Q: What does r2SCAN+rVV10 give for the reaction GaCH3(g) + H* → GaH(CH3)* (insertion in a surface bond) at a surface Si atom on H-covered Si(110) (1.25 nm² cell)?
A: The d(Ga–Si) of the new bond in the product is 2.43 angstrom and the d(Ga–H) of the new bond in the product is 1.56 angstrom.